Calculated properties

* gallium(III) phosphide, C_P center, in the growth that favours it most: r2SCAN with HSE06 band edges formation energy E_f of the defect with charge 0 for a Fermi level at the top of the valence band 2.30 eV, formation energy E_f of the defect with charge -1 for a Fermi level at the top of the valence band 2.36 eV
* CdAg2SiSe2S2 (space group C2), F_Se center: r2SCAN with HSE06 band edges zero-phonon line energy E_ZPL for capture of a hole by the defect with charge -1 1.03 eV, Franck-Condon shift dFC for capture of a hole by a center of charge -1 0.30 eV, mean energy of the phonons coupled to hole capture by a centre of charge -1 27 meV, lower bound to the Huang-Rhys S factor for hole capture at a centre in charge state -1 10.9, ΔEb (classical, nonradiative hole capture, q = -1) 0.45 eV, PL band maximum ħω_max for radiative capture of a VBM hole in charge state -1 0.73 eV
* In3La9C2 (space group P-3m1), (10-10) face, terminated by a half layer of LaIn, with 2 La beneath: r2SCAN mean tensile surface stress (τ11 + τ22)/2 0.6 N/m
* boron nitride (space group F-43m), O_N–H_i center: PBE0 (0/+2) defect level above the top of the valence band 2.85 eV